[HSE12] CuHgO2 (space group C2/m), (010) surface, 7.5 Å film: magnetic moment per atom = 0.05 μB per atom
[PBEsol] CrCo2 (space group Cmcm), (001) surface, 5.9 Å film (remark: doubtful): magnetic moment per atom = 0.17 μB per atom